Computed values

amorphous SiO<sub>2</sub> grafted with 4.1 Si-CH<sub>3</sub> per nm², one impact of a neutral 35 eV Ar atom, 0° incidence, line of flight 0.98 Å from a H atom sitting 1.2 Å above the top and 1.54 Å from another H atom sitting 1.4 Å above the top, T<sub>slab</sub> = 0 K, depths below the topmost host atom (negative above) by r2SCAN molecular dynamics (remark: the total energy wasn't well conserved; one trajectory, not a mean; a learned potential made the glass) -> slab kinetic energy at 1 fs 0.00 eV, slab kinetic energy at 6 fs 0.00 eV, slab kinetic energy at 11 fs 0.10 eV, slab kinetic energy at 16.1 fs 1.14 eV, slab kinetic energy at 22.5 fs 3.08 eV, slab kinetic energy at 29 fs 7.08 eV
initially bare monoclinic HfO2(-111), after adding 10.7 HCl per nm², one impact of a neutral 25 eV Ar atom, incident at 90° to the surface plane, undeflected path 1.65 Å from Cl and 0.67 Å from H, respectively 1.4 and 4.0 Å beneath the highest host atom, depth positive below that atom, target temperature 0 K by r2SCAN molecular dynamics (remark: the total energy wasn't well conserved; one trajectory, not a mean) -> slab kinetic energy at 36.9 fs 0.16 eV, slab kinetic energy at 42.9 fs 0.19 eV, slab kinetic energy at 79.1 fs 5.45 eV, slab kinetic energy at 183.7 fs 8.42 eV, slab kinetic energy at 365.9 fs 7.52 eV, slab kinetic energy at 504 fs 6.15 eV
Cl-terminated Si<sub>0.5</sub>Ge<sub>0.5</sub>(100)-(2×1) (one Cl per dimer atom), one impact of a neutral 50 eV Ar atom, incident 55° off normal, on a line 1.64 Å from Cl 2.0 Å above the top and 1.44 Å from Cl 1.9 Å above the top, slab at 0 K, depth measured down from the highest host atom, negative above it by r2SCAN molecular dynamics (remark: one trajectory, not a mean) -> slab kinetic energy at 26.8 fs 2.70 eV, slab kinetic energy at 31.2 fs 2.24 eV, slab kinetic energy at 38.9 fs 6.46 eV, slab kinetic energy at 46.4 fs 15.21 eV, slab kinetic energy at 63.3 fs 17.90 eV, slab kinetic energy at 81.2 fs 17.57 eV
β-Si<sub>3</sub>N<sub>4</sub>(0001) (6.0 NH<sub>2</sub>/nm², 6.0 NH/nm²) after adding 5.3 HCl/nm², one impact of a neutral 25 eV Ar atom, incident along the normal, on a line that passes 1.56 Å from Cl 2.5 Å above the top and 0.60 Å from H 0.7 Å above the top, slab at 0 K, depths below the host's highest atom, negative above it by r2SCAN molecular dynamics (remark: one trajectory, not a mean) -> slab kinetic energy at 1.2 fs 0.00 eV, slab kinetic energy at 7.1 fs 0.00 eV, slab kinetic energy at 13 fs 0.01 eV, slab kinetic energy at 19 fs 0.26 eV, slab kinetic energy at 25.3 fs 1.99 eV, slab kinetic energy at 32.1 fs 4.56 eV
monolayer WS<sub>2</sub>, one impact of a neutral 5 eV Cl atom, incident normally, aimed 0.1 Å from the top W atom, path 1.77 Å from an outermost S and 1.80 Å from another outermost S, slab at 0 K, depth is distance below the host's highest atom, negative above it by r2SCAN molecular dynamics (remark: one trajectory, not a mean) -> slab kinetic energy at 95.7 fs 1.58 eV, slab kinetic energy at 113.1 fs 1.45 eV, slab kinetic energy at 130.5 fs 1.27 eV, slab kinetic energy at 148.6 fs 1.89 eV, slab kinetic energy at 190.2 fs 1.39 eV
dimerized Si(100) (2×1) with a single H chemisorbed on every dimer atom, one impact of a neutral 25 eV Ne atom, normal incidence, b = 1.92 Å and 0.14 Å to Si atoms at 1.2 Å and 2.5 Å below the top respectively, T<sub>s</sub> = 0 K, depth counted from the highest atom of the host, positive below by r2SCAN molecular dynamics (remark: one trajectory, not a mean) -> slab kinetic energy at 27.1 fs 4.81 eV, slab kinetic energy at 35.1 fs 15.74 eV, slab kinetic energy at 69.8 fs 8.12 eV, slab kinetic energy at 105 fs 5.08 eV, slab kinetic energy at 140.2 fs 3.90 eV, slab kinetic energy at 175.4 fs 7.39 eV
bare Ru(0001) surface, one impact of a neutral 25 eV H atom, normal impact, in-plane distance from the aim point 0.77 Å for outermost-layer Ru and 1.30 Å for Ru at depth 2.0 Å, sample at 0 K, depths referenced to the topmost host atom, negative outward by r2SCAN molecular dynamics (remark: one trajectory, not a mean; leaves out the loss to the electrons, which may be larger) -> slab kinetic energy at 0.1 fs 0.00 eV, slab kinetic energy at 1 fs 0.00 eV, slab kinetic energy at 1.9 fs 0.00 eV, slab kinetic energy at 2.8 fs 0.00 eV, slab kinetic energy at 3.8 fs 0.11 eV, slab kinetic energy at 4.8 fs 0.19 eV
monolayer of MoS2, one impact of a neutral 25 eV Kr atom, incident along the normal, on a line that passes 1.44 Å from S at the top and 1.89 Å from S at the top, slab at 0 K, depths below the host's highest atom, negative above it by r2SCAN molecular dynamics (remark: one trajectory, not a mean) -> slab kinetic energy at 1.3 fs 0.00 eV, slab kinetic energy at 9.8 fs 0.00 eV, slab kinetic energy at 18.5 fs 0.02 eV, slab kinetic energy at 27.4 fs 0.33 eV, slab kinetic energy at 37.6 fs 2.28 eV, slab kinetic energy at 54.3 fs 4.66 eV